At the DD-PBE0 on HSE06 geometries level, the V<sub>Mg</sub>-Na<sub>Mg</sub> complex in MgO (magnesium oxide) (charge 0, spin 3/2, about Cs symmetry, nucleus: Na with 6 O at 2.21 to 2.25 Å, part of the defect, 2.25 Å from the atom with the most spin) shows a quadrupole coupling eQVzz/h of ²³Na of -2.45 MHz and a net spin on the atom (in its Voronoi cell) of 0.000 electrons.